When Lu substitutional at the W site of freestanding single-layer 2H-WS2 is calculated with hybrid DFT (HSE06) (remark: such sites, shapes and spins missed their lab check), the Bader partial charge on the Lu atom, cell charge -1 is 1.75 e, the μ_spin, net, at charge -2 is 1 μB, the minimum Lu–S distance for defect charge -2 is 2.56 Å and the Bader partial charge on the Lu atom, cell charge -2 is 1.73 e.